| Formula | Space group | System | lab value | Functional | Remark | Result |
|---|---|---|---|---|---|---|
| magnesium hafnate | R-3 | - | - | TM | - | formation energy from the elements -3.27 eV per atom |
| Cr3Al | Pm-3n | point defect Sn(Al), 1 in 8 | - | r²SCAN+rVV10 | doubtful: it includes the strain energy of another functional's geometry | energy of substitution 1.41 eV |
| Mg4In3Ga2 | C2/m | neutral point defect V(In) (next to 3 Ga, 2 In and 7 Mg), 36-atom cell | - | PBEsol | - | D(E) averaged from about 0.4 eV below to about 0.4 eV above EF 0.386 states/eV per atom |
| chalcopyrite copper indium diselenide | I-42d | - | band gap = 1.02 eV (chalcopyrite, 300 K) | LDA | - | theoretical energy band gap 0.00 eV |
| HgZn2SSe2 | P1 | - | - | Stillinger-Weber (force field) | - | atomic volume 23.5 Å3/atom |
| Sb4S3SeTe2 | R3m | I substituting for S (site 2 of 3), 16.7% I | - | HSE06+D3(BJ) | - | theoretical E_gap (HOMO-LUMO) 0.000 eV; maximum site-projected spin moment 0.197 μB |
| LaPdZn2Si (010) | Imm2 | 8.6 Å film | - | HSE06 | - | theoretical energy band gap 0.00 eV |
| Ga8N2As3PSb2 | C2 | - | - | r2SCAN | - | formation energy from the elements -0.31 eV per atom |
| Pd9Au2Zn | P4/mmm | neutral point defect N(i), 24-atom cell | - | r2SCAN | - | displacement d_max of the most displaced host atom 0.063 Å |
| Zr6C5O (010) | C2/m | 9.9 Å film | - | PBEsol | - | D(E) averaged from about 0.2 eV below to about 0.2 eV above EF 0.444 states/eV per atom |
| L12 Au3Cu | - | point defect Cr(Au), 4.17% Cr | - | mBEEF | - | D(E) averaged from about 0.4 eV below to about 0.4 eV above EF 0.290 states/eV per atom; spin polarization near the Fermi level -1.46 %; total spin moment ms of the cell 4.144 μB; maximum site-projected spin moment 3.816 μB |
| AcFBrI | R3m | - | - | rVV10 | - | minimum optical phonon frequency ω_min at the Γ point (imaginary modes negative) 71.78 cm-1 |